With transition-state theory on optB88-vdW//r²SCAN+rVV10, we obtain for the reaction Hf(NEtMe)4 → Hf(NEtMe)3* + NEtMe* (Hf(NEtMe)4 = tetrakis(ethylmethylamido)hafnium) at a full inhibitor layer of (dimethylamino)trimethylsilane (bound by SiMe3(NMe2) → SiC5H14N* + ½ H2; 2.0 per nm²) on bare tungsten(110) (lateral cell area 1.48 nm², under 10 Pa of gas) (remark: not checked against measurements; its electronic state is in doubt; the inhibitors move aside, over an unknown barrier; with estimated vibrations) a log10 of the forward rate constant from the adsorbed state (s⁻¹) at 250 °C of -13.4. Calculations on the reaction Mo(CO)6 → Mo(CO)5* + CO at a full inhibitor layer of ethanethiol (bound by EtSH + OH* → C2H5S* + H2O; 4.5 per nm²) on amorphous Al₂O₃ surface with an OH density of 7.2 nm⁻² (lateral cell area 1.11 nm², under 10 Pa of gas) with transition-state theory on HSE06-D3(BJ)//r²SCAN+rVV10 (remark: not checked against measurements; from a constrained structure, not a true saddle; one patch of a glass that a learned potential made; the slab has a lower form; with estimated vibrations) yield a log10 of the forward rate constant from the adsorbed state (s⁻¹) at 250 °C of -14.4.